LDA gives PtSnS2Te2 [P2/m] a N(E) within ~0.2 eV of EF of 0.300 states/eV per atom.
optB86b-vdW gives ReUB3 [P6_3/mmc] (+1.6% [11-20] uniaxial strain) a N(E) within ~0.2 eV of EF of 0.755 states/eV per atom, an energy relative to the unstrained structure of 4.526 meV atom⁻¹ and a σ (uniaxial, tension positive) of 7.898 GPa.
r2SCAN predicts that InPd2Hf [P4/mmm] (+0.75% [100] uniaxial strain) has a N(E) within ~0.2 eV of EF of 0.464 states/eV per atom, an average vF of 4.379 10⁵ m/s, an energy relative to the unstrained structure of 0.286 meV atom⁻¹ and a σ (uniaxial, tension positive) of 0.670 GPa.
PBEsol gives InPt6Ni [P4/mmm] (-1% equibiaxial strain in (100)) a N(E) within ~0.2 eV of EF of 1.210 states/eV per atom, an energy relative to the unstrained structure of 2.254 meV atom⁻¹ and a mean biaxial stress (tension positive) of -2.553 GPa.
LAK gives Zr4ZnC2Bi [P-6m2] a N(E) within ~0.2 eV of EF of 0.520 states/eV per atom.
EV93 predicts that CuAu5Ag [Imm2] has a N(E) within ~0.2 eV of EF of 0.263 states/eV per atom.
PBEsol predicts that rutile RuO2 (+0.5% equibiaxial strain in (110)) has a N(E) within ~0.2 eV of EF of 0.592 states/eV per atom, an energy relative to the unstrained structure of 1.015 meV atom⁻¹ and a mean biaxial stress (tension positive) of 3.439 GPa.
BEEF-vdW predicts that Co3Ta [P6_3/mmc] has a N(E) within ~0.2 eV of EF of 1.017 states/eV per atom and a total energy with respect to the R-3m structure of 7.87 meV atom⁻¹.
WC gives Ni2PtRu3 [Cmmm] a N(E) within ~0.2 eV of EF of 1.621 states/eV per atom.
MS2 gives AlY3Mg2 [P-3m1] a N(E) within ~0.2 eV of EF of 0.827 states/eV per atom.
rVV10 gives WTa2S4Se2 [P3m1] a N(E) within ~0.2 eV of EF of 0.629 states/eV per atom.
MS1 predicts that URhGa5 [P4/mmm] (+2.4% uniaxial strain along [100], other dimensions held) has a N(E) within ~0.2 eV of EF of 0.606 states/eV per atom.
optPBE-vdW gives SnZrTe4 [Imm2] a N(E) within ~0.2 eV of EF of 0.353 states/eV per atom.
MVS predicts that Ge3Pb2C3 [P-6m2] has a N(E) within ~0.2 eV of EF of 0.363 states/eV per atom.
r2SCAN gives IrFe4 [I4/m] (+2.4% equibiaxial strain in (100)) a N(E) within ~0.2 eV of EF of 0.470 states/eV per atom, an electron spin polarization in an energy window around EF of -0.07 % and a maximum atom-resolved spin moment of 2.845 μB.
AM05 gives Al3Cu3Ru [R3m] (uniaxial strain ∥ [11-20]: +2%, transverse dimensions constant) a N(E) within ~0.2 eV of EF of 0.540 states/eV per atom.
SCAN gives MnAuO2 [R-3m] a N(E) within ~0.2 eV of EF of 0.428 states/eV per atom, an average vF of 2.511 10⁵ m/s, an electron spin polarization in an energy window around EF of 99.99 % and a maximum atom-resolved spin moment of 3.889 μB.
LDA gives Pb4SiC5 [R3m] a N(E) within ~0.2 eV of EF of 0.395 states/eV per atom.
PBEsol predicts that Ir6MoTa [P-6m2] has a N(E) within ~0.2 eV of EF of 0.471 states/eV per atom.
MS1 gives LaB4C4 [P-6m2] (+2.4% equibiaxial strain in (0001)) a N(E) within ~0.2 eV of EF of 0.398 states/eV per atom, an energy relative to the unstrained structure of 24.36 meV atom⁻¹ and a mean biaxial stress (tension positive) of 11.80 GPa.
HSEsol gives CoRu3MoTi3 [P4mm] (+1% equibiaxial strain in (100)) a N(E) within ~0.2 eV of EF of 0.284 states/eV per atom, an electron spin polarization in an energy window around EF of 11.08 % and a maximum atom-resolved spin moment of 1.965 μB.
PBEsol gives AlRu5Ti4 [P4/mmm] (+2.4% [100] uniaxial strain) a N(E) within ~0.2 eV of EF of 0.263 states/eV per atom, an energy relative to the unstrained structure of 8.852 meV atom⁻¹ and a σ (uniaxial, tension positive) of 8.550 GPa.
HSE06 gives AlCo4U [F-43m] a N(E) within ~0.2 eV of EF of 0.601 states/eV per atom.
TM gives In4Sc [P2_1/m] a N(E) within ~0.2 eV of EF of 0.461 states/eV per atom.
PBEsol predicts that Ti2IrGe2 [P4/mbm] has a N(E) within ~0.2 eV of EF of 0.607 states/eV per atom.
r2SCAN+SOC predicts that Cu8SnGe [P422] has a N(E) within ~0.2 eV of EF of 0.236 states/eV per atom.
WC gives Ag3Zr [Pm-3m] (constrained to the VAg3 lattice) a N(E) within ~0.2 eV of EF of 1.421 states/eV per atom and an average vF of 2.609 10⁵ m/s.
vdW-DF-cx predicts that Mn4Cr3 [I4/mmm] has a N(E) within ~0.2 eV of EF of 1.307 states/eV per atom.
HISS gives Pt3Ni4Cu [I4/mmm] (at 10 GPa) a N(E) within ~0.2 eV of EF of 0.330 states/eV per atom, an electron spin polarization in an energy window around EF of -33.02 % and a maximum atom-resolved spin moment of 0.950 μB.
LDA (VWN) predicts that Au5Co [Cmmm] has a N(E) within ~0.2 eV of EF of 1.167 states/eV per atom, an electron spin polarization in an energy window around EF of -73.70 % and a maximum atom-resolved spin moment of 1.667 μB.
PBEsol+SOC gives Ni2PtCo [P4/mmm] a N(E) within ~0.2 eV of EF of 1.428 states/eV per atom, a maximum atom-resolved spin moment of 1.752 μB and a largest single-atom μ_orb (magnitude) of 0.090 μB.
MS-B86bl predicts that β-Nb2C (uniaxial strain ∥ [11-20]: -3%, transverse dimensions constant) has a N(E) within ~0.2 eV of EF of 0.419 states/eV per atom.